Calculated properties

[r2SCAN-D4/SMD//B3LYP-D4 with no outer waters] binding of neutral C3H4O4 to [Hf(C3H2O4)(OH)2(H2O)3] in water yielding [Hf(C3H2O4)2(H2O)3] and 2 H2O, ligand, in any protonation state: malonate (remark: not checked against measurements, and ωB97M-V/SMD's mean absolute error on binding constants is 8.1 log units): common logarithm of the reaction equilibrium constant at 25 °C = 6.6